[r²SCAN] a-In-Ga-O (cation ratio In:Ga = 1:2), O atom (bonded to 1 In and 2 Ga; 3.44 Å from the defect) at an O vacancy (charge 0; the missing O was bonded to 1 In and 2 Ga; nearest metals Ga at 1.2 Å, In at 2.2 Å, Ga at 2.6 Å, Ga at 2.8 Å and Ga at 3.5 Å) (remark: such values missed their lab check; a learned potential made the glass): ¹⁷O C_Q = 5.06 MHz, quadrupolar asymmetry = 0.87
[r2SCAN on HSE06 geometries] wurtzite GaN (P63mc), Pt on Ga's site, charge +2, spin 1/2, about Cs symmetry, nucleus: Pt with 4 N at 1.96 to 1.98 Å, part of the defect and with the most spin (remark: transition-metal guests' couplings missed their lab check; much of the isotropic part may be the PAW potential's error; the orbital term is left out, and may be large; in a test radical the isotropic part was over 25% off the all-electron value): A_iso(¹⁹⁵Pt) = -772 MHz
[r2SCAN+rVV10] shorted capacitor of monoclinic (P21/c) ZrO2 (001) between Ni(001) electrodes, 8 cation planes, clamped to the polar-phase lattice, diad axis a along the polar phase's long axis, fcc nickel electrodes lattice-matched to the film, ideally abrupt, monodomain (remark: the same calculation in HSE06 missed its lab check): electron barrier height averaged over both interfaces = 1.10 eV, Φ_Bp (mean of top and bottom interfaces) = 3.10 eV
[r2SCAN+rVV10] layered hexagonal (held flat) AlN with Mg on 12.5% of the cation sites and Zr on 12.5% of the cation sites, with the dopants filling whole columns along c, stress-free, Al36Mg6Zr6N48 cell: CN_eff(Al) = 4.3, average bond length l_av of Al = 1.950 Å, CN_eff(Zr) = 4.8, average bond length l_av of Zr = 2.093 Å, CN_eff(Mg) = 4.9, average bond length l_av of Mg = 2.089 Å
[r²SCAN] amorphous In-Ga-Zn oxide (In:Ga:Zn = 3:1:1), O atom (bonded to 3 In and 1 Ga; 2.96 Å from the defect) at an O vacancy (charge 0; the missing O was bonded to 4 In; nearest metals In at 1.8 Å, In at 1.9 Å, In at 2.3 Å, In at 2.8 Å and Zn at 3.8 Å) (remark: such values missed their lab check; a learned potential made the glass; the structure isn't a minimum in HSE06; includes a lasting rearrangement of the glass; the sign means little, as η is near 1): ¹⁷O C_Q = -3.03 MHz, quadrupolar asymmetry = 0.96
[HSE06 on r2SCAN+rVV10 geometries] PtSe₂ monolayer on a polar single-layer CuGaP₂Se₆ substrate, √3×√3 on 1×1, 30° twist, polar layer lattice-matched by strain, its polarization P directed away from PtSe₂, contact at its Cu-free surface (remark: not checked against measurements): valence band maximum relative to the vacuum above, at Γ in the supercell's folded zone = -6.112 eV, layer-projected weight of the valence band maximum (VBM) on layer 1 from the bottom = 0.00 %, layer-projected weight of the valence band maximum (VBM) on layer 2 from the bottom = 100 %, conduction band minimum at the supercell Γ point relative to the vacuum level above = -4.744 eV, fraction of the CBM probability density in layer 1 from the bottom = 97 %, fraction of the CBM probability density in layer 2 from the bottom = 3 %
[HSE06] m-hafnium dioxide, (Lu_Hf + Liᵢ) complex, lowest-energy configuration for each charge state (remark: not checked against measurements): minimum principal component of the elastic dipole tensor for q = 0 (positive = expansive) = 4.4 eV, second-largest principal component of the elastic dipole tensor for charge state 0 (positive if the defect expands the lattice) = 8.4 eV, largest principal value of the elastic dipole tensor in charge state 0 (positive for lattice expansion) = 13.7 eV
[HSE06] rhombohedral lanthanum aluminum oxide (#167), (Ca_La + Hᵢ) complex, lowest-energy configuration for each charge state (remark: rough, as the host's stress is far from linear; it may have changed its form; not checked against measurements): E_form(ε = -1%) − E_form(ε = 0), uniaxial σ ∥ [100], q = 0, lowest-energy orientation = -20 meV
[rev-vdW-DF2] AlH(CH₃)₂* dissociation to AlH(CH₃)* + CH₃* on Ir-precovered IrAl(110) (Al/Ir termination, 15.6 Ir adatoms nm⁻²), supercell area of 1.02 nm² (remark: this method missed its lab check on clean surfaces' barriers; further bonds break past the saddle): TS energy vs. gas-phase reactant = -2.95 eV
[rev-vdW-DF2] HCOOH adsorbed on Ru(0001) precovered with 2.0 CH2CHCHCH2 per nm², 1.02 nm² cell (remark: this method missed its lab check on clean surfaces): adsorption energy E_ads (negative = bound) = -0.84 eV, ΔΔE_ads vs. clean surface (positive = weaker binding) = 0.01 eV
[ωB97M-V without VV10//ωB97X-D3(BJ)] gaseous Mg(OiPr)2, name: diisopropoxomagnesium: electric dipole moment = 0.01 D
[HSE06-D3(BJ)//r2SCAN+rVV10] (0001)-oriented β-Si₃N₄ covered by NH₂ and NH species at respective areal densities of 6.0 and 6.0 per nm², etch step (*N)2(*NH)Si(OCH3) + HCl(g) → (*N)2(*NH)SiCl + CH3OH(g) (HCl replacing OCH3), cell area 1.50 nm² (remark: not checked against measurements; a proton is already shared or passed in the adsorbed state): binding energy of the reactant to the surface (negative if bound) = -1.10 eV
[HSE06 on r2SCAN geometries] single interstitial Co atom in a-La₂O₃, charge state q = +1, electron chemical potential at midgap, average over the cells' most stable sites (remark: not checked against measurements; a learned potential made the glass; the glass settled further in some cells; this method may prefer other sites): incorporation energy relative to an isolated Co atom = -3.91 eV
[r2SCAN on r2SCAN+rVV10 geometries] bare W(110), surface W atom (bonded to 10 W, and to O of the adsorbate; level with the adsorbate-free surface's top heavy atom; one of 2 alike) beside the adsorbed product of the step H2O → OH* + H* (H2O dissociates at a bond to H), coverage 0.88 per nm² (remark: the product may have lower forms): W Bader charge (ground state) = 0.21 e, Bader charge on core-ionised W, counting the hole's positive charge = -0.35 e, initial-state W 4f7/2 CLS range over like atoms (max − min) = 0.15 eV
[ωB97X-D3(BJ)] the gas-phase ligand exchange InF3 + Si(CH3)3(N(CH3)2) → In(N(CH3)2)F2 + SiF(CH3)3: distance between the newly bonded In and N atoms in the first product = 1.97 Å, Mayer bond order of the new In-N bond in the first product = 1.12, charge on In in the first product from Hirshfeld population analysis = 0.83 e, length of the newly formed Si–F bond in the second product = 1.62 Å, Mayer bond order of the new Si-F bond in the second product = 1.07, Hirshfeld charge on Si in the second product = 0.45 e
[r2SCAN+rVV10//rev-vdW-DF2] TaNI₃(ads) → TaNI₂(ads) + I(ads) on ε-TaN(101̄1) (N termination) (remark: the same calculation in rev-vdW-DF2 missed its lab check; the saddle has no imaginary mode on a rigid slab): activation barrier relative to the adsorbed reactant = 0.00 eV
[PBEsol ΔSCF on HSE06 geometries] Si3N4 on Si(001), added F atom (bonded to 1 Si at 1.65 Å; 0.6 Å into the Si from the interface) at an N vacancy with added 2 F (charge +1; 0.2 Å into the Si from the interface) in a stack (remark: atoms' shifts narrowly missed their lab check; one small model of the interface): F 1s peak position in binding energy (zero at the Si VBM, one-point experimental calibration) = 685.94 eV
[ωB97X-D3(BJ)] transition state for the gas-phase protolysis reaction Ru(OH)F₄ + H₂O → Ru(OH)₂F₃ + HF, on the doublet surface (remark: spin-contaminated): imaginary-mode wavenumber (magnitude) = 628 cm^-1, net charge of the first reactant fragment from Hirshfeld population analysis = -0.08 e, net spin population on the first reactant fragment = 0.99
[r²SCAN] gallium antimonide, O_Sb, charge +1, C3v symmetry, atom: the defect's O, with 3 Ga as neighbours: Einstein wavenumber ν̃_E in the stiffest direction with the remaining atoms held fixed = 359 cm^-1, ν̃_E (intermediate-stiffness axis, all other atoms fixed) = 357 cm^-1, single-atom vibrational frequency in the softest direction with all other atoms frozen = 238 cm^-1
[r2SCAN+rVV10] amorphous SiO2 with 4.1 OH per nm², band of the twist of CH2 bonded to two C (mixed with the twist of CH2 bonded to C and Si; one mode per cell) at the reacting site before the step O-H* + O-Si(nPr)Cl2* → (O)2Si(nPr)Cl* + HCl (earlier: Si(nPr)Cl3 binds at O-H and loses Cl as HCl), 1.5 nm² cell (remark: one small patch, and a learned potential made the glass): band composition (share of the assigned motion) = 70 %
[r²SCAN] gallium(III) arsenide, Moᵢ, total magnetic moment 2 μB for q = +2 and 1 μB for q = +1 (remark: such values missed their lab check): reorganization energy in charge state +2, from the optimized geometry of charge state +1 = 0.14 eV, S_HR in charge state +2, from the geometry of charge state +1 = 11, effective phonon energy ħΩ in charge state +2, along the +2/+1 configuration coordinate = 12 meV, reorganization energy in charge state +1, from the optimized geometry of charge state +2 = 0.15 eV, S_HR in charge state +1, from the geometry of charge state +2 = 10, effective phonon energy ħΩ in charge state +1, along the +2/+1 configuration coordinate = 14 meV
[r2SCAN-D4/SMD//B3LYP-D4] the aqueous cleavage of the Si-N bond of Si(NHSiH3)F2-NHSiH3 (a cluster model of silicon nitride) by water (helped by NH3), 3 further explicit waters, etchant at 1 mol/L, associative path (remark: this method missed its lab check; ωB97M-V's Si-N barriers are far below those from measured etch rates): overall free-energy barrier ΔG‡ (25 °C, largest climb from the reactants or any earlier minimum) = 34.5 kJ mol⁻¹, log10 of the Eyring rate constant per bond (s⁻¹) at 25 °C and 1 M etchant = 6.7
[ωB97M-V//ωB97X-D3(BJ)] gas-phase dissociative ionization e⁻ + LaCp2(SH) → LaCp(SH) + Cp⁺ + 2 e⁻ (remark: not checked against measurements): thermochemical threshold at 0 K = 12.89 eV
[HSE06+rVV10 on r2SCAN+rVV10 geometries] one W atom on a suspended 1H-MoS₂ monolayer having a single upper-face S vacancy, with 6% biaxial tensile strain (remark: the same calculation in r2SCAN+rVV10 missed its lab check): energy of the penetration transition state referenced to the adatom on the pristine sheet = 0.58 eV
[r2SCAN+rVV10//rev-vdW-DF2] CH₃O* + NH₃* → CH₃OH* + NH₂* on HfN(100) (Hf/N termination) (remark: not checked against measurements): surface reaction energy ΔE, each adsorbate in its own cell = 0.97 eV
[r²SCAN] RuSi (Pm-3m), Ta migration by the vacancy mechanism, on Ru's site, paired with a vacancy of Ru, rich limits set by the pure elements or spontaneous vacancies, ignoring other compounds (remark: this method missed its lab check; an upper bound; diffusion in real samples may be far faster): activation energy of diffusion with equilibrium vacancies, Ru-rich = 4.38 eV, activation energy of diffusion with equilibrium vacancies, Si-rich = 4.11 eV
[r2SCAN+rVV10 on rescaled PBEsol geometries] cobalt (#225), (775) face, off-cut from (111), not reconstructed (remark: not checked against measurements): WF = 4.95 eV; vs lab value: Co (fcc, Fm-3m): work function = 5 eV
[r²SCAN] HZO (#7), (Sc_Hf + V_O) complex, chemically ordered alloy, most stable configuration at every charge state (remark: not checked against measurements): ε(+1/0) − E_v = 3.25 eV, pressure coefficient of ε(+1/0) − E_V = -6 meV/GPa, pressure coefficient of the energy separation from the (+1/0) level up to the CBM = 19 meV/GPa
[rev-vdW-DF2//r2SCAN+rVV10] fluorinated rutile SnO₂ (110) facet with 9.3 × 10¹⁴ F atoms/cm², reaction Sn(C2H5)2* + F* + C2H6(g) → Sn(C2H5)3* + HF(g) at a top Sn atom (originally bonded to 5 O and 1 F), 1.29 nm² supercell (remark: not checked against measurements; a state may be metastable; sensitive to the slab's thickness): ΔE_uptake of the ligand = 1.57 eV
[r2SCAN-D4//ωB97X-D3(BJ)] the gas-phase ion-pair formation e⁻ + PCl2(hmds) → PCl2⁻ + hmds⁺ (rearranged) + e⁻, hmds: bis(trimethylsilyl)amido (remark: not checked against measurements): thermochemical threshold at 0 K = 7.69 eV
[PBEsol ΔSCF on r2SCAN+rVV10 geometries] hydroxylated MgO(111) surface with 13.1 bridging OH groups per nm², C atom (in C6H18HfN3; bonded to 3 H and N; one of 6 alike) of the adsorbed product of the step O-H* + Hf(NMe2)4 → O-Hf(NMe2)3* + HNMe2, adsorption density 1.09 nm⁻² (remark: not checked against measurements; the product may have lower forms): core-level C 1s binding-energy shift relative to C bonded to 3 H and N in gaseous Hf(NMe2)4, a mean over 8 such atoms = -2.67 eV
[rev-vdW-DF2] bare Ag(111), ordered monolayer of the alkyne C6H10 (R-C≡CH → RCC* + ½ H2, R = butyl), 5.56 molecules per nm², 2 per cell (remark: this kind of calculation missed its lab check): z_max(molecules) − z_max(uncoated surface), excluding H atoms = 7.6 Å